Simulation summary

β-Si3N4(0001) slab with 6.0 NH2 and 6.0 NH surface sites per nm², reaction N-H* + SiH3(NiPr2) → N-SiH2(NiPr2)* + H2 (first ligand exchange), calculated in a cell of 1.50 square nanometers; r2SCAN+rVV10 (remark: charges from the smooth valence density); net Bader charge of the reacting N at the TS -1.90 e; net Bader charge of the reacting Si at the TS 2.85 e